- AuAlS2 (P2/c), +2.25% uniaxial strain along [001]: DD-PBE0 theoretical minimum direct band gap 2.326 eV
- SO3 (P21/c), +1% (010) biaxial strain: GW (G0W0@HSE06) theoretical minimum direct band gap 9.799 eV